compound; symmetry; case; method; remark; result
gaseous HfCl(OMe)3; -; name: chlorotrimethoxohafnium; r²SCAN-D4//ωB97X-D3(BJ); "not checked against measurements; the ion is at best metastable; a dipole-bound anion wouldn't show in this basis"; EA (adiabatic) -0.18 eV
chlorine transfer from adsorbed HfCl2 to the Si-terminated HfSi(210) surface (b < c < a setting) to form adsorbed HfCl; -; -; harmonic transition-state theory on rev-vdW-DF2; this method missed its lab check on barriers; "log10 of the forward rate constant in s⁻¹ at 200 °C -1.1; log10 of the forward rate constant in s⁻¹ at 300 °C 1.4; log10 of the forward rate constant in s⁻¹ at 400 °C 3.2; log10 kb (s⁻¹ per site, unit coverages) at 300 °C 10.2"
monoclinic ZrO2; P21/c; interstitial H, charge 0, spin 1/2, about C1 symmetry, nucleus: Zr with 7 O at 2.08 to 2.26 Å, 3.24 Å from the atom with the most spin; r²SCAN on HSE06 geometries; "hardly checked against measurements for such a metal; this charge is never the stable one; much of the isotropic part may be the PAW potential's error; the isotropic part is numerically unsure by about 3 MHz; the orbital term is left out, and may be large; the isotropic part lacks core polarization; in a test radical the isotropic part was over 25% off the all-electron value"; isotropic component of the ⁹¹Zr hyperfine tensor 25.0 MHz
hydroxyl-covered monoclinic HfO2(-111) with OH densities of 2.3 nm⁻² (terminal) and 2.3 nm⁻² (bridging); -; "surface O atom (bonded to 2 Hf; accepting an H bond from N; 0.7 Å below the adsorbate-free surface's top heavy atom) beside reacted Sn(NMe2)4 (turned into C8H25N4Sn (with H from the slab, on Hf and O)), surface coverage 0.76 nm⁻²"; r²SCAN on r²SCAN+rVV10 geometries; other products may be lower; "ground-state partial charge on O from Bader analysis -1.25 e; QTAIM charge of O in the presence of the core hole, including the hole's charge -0.76 e"
amorphous GaZnO_x (Ga/Zn = 1/1); -; "Zn atom (neighbours O at 1.88, 1.94, 1.99 and 2.17 Å; nearest metal Zn at 2.91 Å; 2.65 Å from the defect) at an O vacancy (charge +2; the missing O was bonded to 2 Ga and 1 Zn; nearest metals Zn at 2.7 Å, Ga at 2.7 Å, Ga at 3.1 Å, Zn at 3.7 Å and Ga at 3.8 Å)"; LAK ΔSCF on r²SCAN geometries; "not checked against measurements; a learned potential made the glass; without the cell's charged background, about 0.2 eV higher per unit of positive charge"; zinc 2p core-level binding energy minus its mean value in the film without defects 0.21 eV
a free-standing (10-10) film of 6 cation layers cut from wurtzite (P63mc) AlN; -; in-plane lattice relaxed, with areas as cut, bare; r²SCAN on r²SCAN+rVV10 geometries; not checked against measurements; "surface formation energy (mean of both faces) 2.43 J/m^2; energy difference ΔE relative to the bulk P63mc wurtzite polymorph 389.7 meV per cation; absolute difference in E_vac between the top and bottom surfaces 0.00 eV"
gaseous NbO2F⁻; -; doublet, anion of: fluorodioxoniobium; ωB97X-D3(BJ); -; vibrational zero-point energy 0.192 eV
amorphous InZnO_x (In/Zn = 1/3); -; "O atom (bonded to 1 In and 3 Zn; 3.14 Å from the defect) at interstitial H (charge +1; as a hydroxyl; nearest metals Zn at 2.1 Å, Zn at 2.4 Å, In at 2.6 Å, In at 2.7 Å and Zn at 2.7 Å)"; DFT (r2SCAN); "not checked against measurements; a learned potential made the glass; includes a lasting rearrangement of the glass; without the cell's charged background, about 0.2 eV higher per unit of positive charge; with the core hole its sign may differ"; "O 1s binding energy shift without final-state effects, relative to the O average in the defect-free film 0.06 eV; defect-induced initial-state shift in the O 1s binding energy of the same atom -0.05 eV"
a 3-atom Ir cluster on bare GaN(10-10); -; unreacted with the surface; r²SCAN+rVV10; this method missed its lab check; energy of the heaped or upright form less the flat-lying form 0.94 eV
paired Al_Zr and V_O at the 180° DW on (010) in o-ZrO2 (Pca2_1); -; tetragonal distortion in antiphase across a Pbca-like boundary, polar layers not offset, net charge +1, pair at nonpolar parent coordinates (0, 0, 0) and (-0.25, -0.25, 0.25), O site of coordination number 3, 54 Å² of boundary per pair, boundary motion with O traversing the cation plane; LDA on r²SCAN+rVV10 geometries; "not checked against measurements; uncorrected for its images' field, which can attract the wall"; "activation energy for the domain wall to step through the defect (easier direction) 0.409 eV; migration barrier for the domain-wall step through the defect, harder direction 0.425 eV; largest overall uphill energy for the domain wall to get past the defect, easier of the two directions 0.934 eV; highest overall energy barrier for domain-wall motion past the defect in the harder direction 0.969 eV"
Pt; Fm-3m; unsupported (111) film with a thickness of 1.13 nm, made, 5-atomic-layer film with current flowing along [1-21] at 300 K; RPBE on rescaled PBEsol geometries; not checked against measurements; "Sharvin conductance per unit width with EF shifted by -0.2 eV 25.1 G₀/nm; Sharvin conductance per unit width with EF shifted by -0.1 eV 27.4 G₀/nm; Sharvin conductance per unit width with EF shifted by +0.1 eV 20.8 G₀/nm; Sharvin conductance per unit width with EF shifted by +0.2 eV 18.3 G₀/nm"
gas-phase dissociation Hf(NMe2)(OMe)⁺ → Hf(OMe)⁺ + NMe2; -; -; ωB97M-V//ωB97X-D3(BJ); not checked against measurements; dissociation energy at 0 K 3.90 eV
ZB InP; -; C substitutional on P, q = -1, without phonon-carrier scattering; PBEsol (partly with r²SCAN force constants) + T-matrix and Boltzmann transport; "the same calculation in r2SCAN missed its lab check on dopants that give free carriers; the defect's scattering is probably a little low"; "κ_lat(300 K) at a defect concentration of 1×10¹⁷ cm⁻³ 51.1 W/mK; κL at room temperature with 1 × 10¹⁸ defects/cm³ 50.7 W/mK; phonon contribution to the thermal conductivity at room temperature with 1 × 10¹⁹ defects per cm³ 47.5 W/mK; κph (T = 300 K, N_def = 1 × 10²⁰ cm⁻³) 33.3 W/mK; lattice thermal conductivity κL (300 K, 1e21 defects/cm³) 16.9 W/mK"
N2O on fluorinated rutile TiO2(110) (5.2 terminal F and 5.2 bridging F per nm²); -; 0.87 intact molecules per nm²; ωB97M-V//r²SCAN+rVV10; "not checked against measurements; depends on the slab's thickness; the surface is metastable, as it has a lower form"; E_slab+ads − E_slab − E_ads,free -0.23 eV
amorphous Al2O3 with 7.2×10¹⁴ OH/cm²; -; "reaction O-H* + MoOCl4 → O-MoOCl3* + HCl at a full inhibitor layer of aniline (bound by aniline + OH* → C6H6N* + H2O; 4.5 per nm²), at a gas pressure of 10 Pa, in a 1.11 nm² simulation cell"; transition-state theory on optB88-vdW//r²SCAN+rVV10; "not checked against measurements; from a constrained structure, not a true saddle; one patch of a glass that a learned potential made; the slab has a lower form; with estimated vibrations"; log10 of the fraction of impinging molecules that react at 400 °C -23.3
the gas-phase dissociative ionization e⁻ + Si(OEt) → Si + OEt⁺ (rearranged) + 2 e⁻; -; -; B2GP-PLYP-D3(BJ)//ωB97X-D3(BJ); not checked against measurements; thermodynamic threshold (T = 0 K) 10.84 eV
defect of charge +2 consisting of holes self-trapped as a peroxide in an amorphous oxide of indium, gallium and zinc in the atomic ratio 3:1:2; -; within a few angstroms of a valence-band-edge oxygen atom, originally with zinc neighbors at 1.86, 1.92 and 1.96 Å, Fermi energy at the conduction band edge, with respect to the perfect film; DFT (r2SCAN); "a learned potential made the glass; not checked against measurements, and a related check on crystals missed; one site in one model; the holes would rather be in the valence band"; formation energy of the defect in the +2 charge state 2.33 eV
MoOI2 adsorbed on Mo(110) precovered with 8.0 O per nm²; -; 1.12 nm² cell; rev-vdW-DF2; "this method missed its lab check on clean surfaces; the layer rearranges into a higher form than its reference, and a lower one may exist"; chemisorption or physisorption energy (negative if bound) -4.61 eV
monoclinic Hf0.5Zr0.5O2, space group P21/c, anion-doped with nitrogen (3.12% of anion sites) and containing 1.56% compensating oxygen vacancies; -; fully relaxed Hf16Zr16O61N2 supercell, one special quasi-random structure; DFT-PBEsol; not checked against measurements; computed Eg (counting any defect levels) 3.57 eV
CH3NC(CH3)O(ads) → CH3C(O)NCH2(ads) + H(ads) on the Ru(0001) surface; -; -; harmonic transition-state theory on optB88-vdW//rev-vdW-DF2; the same calculation in rev-vdW-DF2 missed its lab check on barriers; "log10 of the forward rate constant in s⁻¹ at 200 °C 7.6; log10 of the forward rate constant in s⁻¹ at 300 °C 8.5; log10 of the forward rate constant in s⁻¹ at 400 °C 9.2; log10 kb (s⁻¹ per site, unit coverages) at 300 °C 5.8"
amorphous Ta2O5 with 4.7×10¹⁴ OH/cm²; -; tetrakis(ethylmethylamido)hafnium adsorbed, in-plane cell area 1.27 nm²; r²SCAN+rVV10; "crowded by its periodic images; one patch of a glass that a learned potential made; the slab has a lower form"; "nearest-neighbour distance from the molecule's N to surface Ta 2.17 Å; nearest-neighbour distance from the molecule's Hf to surface O 2.20 Å; maximum Hf-N bond elongation upon adsorption 14 %; net Bader charge of the adsorbed molecule 0.21 e"
P segregated at the Σ5 (310)[001] symmetric tilt grain boundary in fcc Cu; -; Γ = 1/0.81 atoms/nm²; DFT (r2SCAN); this method missed its lab check; segregation energy at the preferred site with respect to the substitutional position in bulk Cu (negative = exothermic) -0.76 eV
rutile GeO2; P42/mnm; Ru substitutional on Ge, lowest formation energy configuration for each q; DFT (r2SCAN); not checked against measurements; "relaxation volume for q = -1, EF at the VBM 6.3 Å³; charge-state -1 relaxation volume, Fermi level pinned to the conduction band edge -2.0 Å³"
Si–Cl bond cleavage by OH⁻ in aqueous solution in the Si(OSiH3)2(OH)-Cl cluster model of SiO2 with residual Cl; -; extra explicit H2O: 3, etchant: 1 mol/L, pathway: direct, no adduct; ωB97M-V/C-PCM//B3LYP-D4; this method missed its lab check; "Gibbs energy of activation at 25 °C taken as the largest increase from the reactants or any preceding minimum 42.7 kJ mol⁻¹; log10 k (Eyring, per bond, k in s⁻¹, 25 °C, 1 M etchant) 5.3"
a-InGaZnO4; -; "H atom (of a hydroxyl; nearest O at 0.994 and 1.67 Å; its O has Zn at 1.94 Å (which has 4 O), Ga at 1.94 Å (5 O)) at interstitial H (charge -1; as a hydroxyl; nearest metals Zn at 2.4 Å, Ga at 2.5 Å, Ga at 2.7 Å, Zn at 2.9 Å and Zn at 2.9 Å)"; HSE06 on r²SCAN geometries; "such values missed their lab check, which had only other elements; a learned potential made the glass; it may ionize in a larger cell; metals trap two of the electrons, and in HSE06 such forms are almost never as stable as charge +1"; "²H C_Q 0.207 MHz; asymmetry ηQ of the quadrupole coupling tensor 0.10"
normal Si–Si bond in the vicinity of the Si0.75Ge0.25(001)/SiO2 interface (Si0.75Ge0.25 at the in-plane lattice constant of Si); -; in the Si0.75Ge0.25, 1.6 Å away from interface 1, site bonded to 1 oxygen and 3 silicon atoms; HISS; "one site in one model; shallow levels aren't counted"; thermodynamically stable charge state for all Fermi levels in the Si0.75Ge0.25 gap 0.00 e
MgO; Fm-3m; S substitutional on O, total magnetic moment 1 μB for q = +1 and 0 μB for q = 0; hybrid DFT (HSE06); such values missed their lab check; free-to-bound emission linewidth at 0 K (electron capture in charge state +1) 0.64 eV
SiCl(ads) on (Co,Si)-terminated CoSi(100) (Si precoverage = 16.2 atoms/nm²); -; slab cell with a surface area of 1.17 nm²; optB88-vdW//rev-vdW-DF2; "the same calculation in rev-vdW-DF2 missed its lab check on clean surfaces; the surface itself rearranges; the layer rearranges into a lower form than its reference; an adsorbed state may be short-lived; the layer is metastable"; "E_f [SiH4(g)/HCl(g)/H2(g) reference] -1.95 eV; coverage-induced change in adsorption energy from the clean surface (positive if weaker) -0.55 eV"
gaseous SMe; -; -; PBE0-D3(BJ); -; "molecular dipole 1.71 D; HOMO energy level -6.62 eV; computed HOMO/LUMO gap, ΔEH-L 2.85 eV; ZPE 93.4 kJ mol⁻¹; S°(298 K) 244 J/(mol K); harmonic wavenumber of the strongest infrared band 578 cm^-1"
the gas-phase reaction SnMe3I → SnMe3 + I; -; -; a collision-limit estimate on CCSD(T)//PBE0-D3(BJ); not checked against measurements; "log10 of an upper bound on the high-pressure rate constant in s⁻¹ at 200 °C -16.2; log10 of an upper bound on the high-pressure rate constant in s⁻¹ at 300 °C -10.5; log10 of an upper bound on the high-pressure rate constant in s⁻¹ at 400 °C -6.5"
a-Si3N4 surface bearing 4.3 NH2 groups and 4.3 NH groups per nm²; -; "reaction [C5H7O2]* + Hf(OiPr)4 → OiPr* + [C5H7O2]Hf(OiPr)3 (Hf(OiPr)4 = tetraisopropoxohafnium) at a full inhibitor layer of acetylacetone (enol) (bound by Hacac + NH2* → C5H7O2* + NH3; 3.4 per nm²), less one molecule per cell,, at a gas pressure of 10 Pa, in a 1.16 nm² simulation cell"; transition-state theory on rev-vdW-DF2//r²SCAN+rVV10; "not checked against measurements; crowded by its periodic images; its edge-sharing tetrahedra may be unusually reactive; one patch of a glass that a learned potential made; the slab has a lower form; with estimated vibrations"; "log10 of net reaction events per site per second at 150 °C, disregarding competing reactions -28.9; log10 of net reaction events per site per second at 250 °C, disregarding competing reactions -24.6; log10 of net reaction events per site per second at 350 °C, disregarding competing reactions -21.6"
amorphous GaZnO_x (Ga/Zn = 2/1); -; "O atom (bonded to 2 Ga and 1 Zn; 2.70 Å from the defect) at an O vacancy holding two H (charge +2; as one H on metal and a hydroxyl; the missing O was bonded to 3 Ga; nearest metals Ga at 1.6 Å, Ga at 2.0 Å, Ga at 2.7 Å, Ga at 3.4 Å and Ga at 3.4 Å)"; HSE06 on r²SCAN geometries; "such values missed their lab check; a learned potential made the glass; includes a lasting rearrangement of the glass"; C_Q (e²qQ/h) of ¹⁷O 5.44 MHz